Simulation summary

ZnIn4 (I4/mmm) by DFT-r2SCAN -> nearest-neighbour Zn–In distance 3.00 Å, In–In nearest-neighbor distance 3.24 Å
triclinic C₁₅H₁₆BrNO₅ (P-1) by r²SCAN+rVV10 -> nearest-neighbour C–H distance 1.08 Å, nearest-neighbour C–O distance 1.21 Å, nearest-neighbour O–N distance 1.22 Å, C–C nearest-neighbor distance 1.35 Å, nearest-neighbour C–Br distance 1.91 Å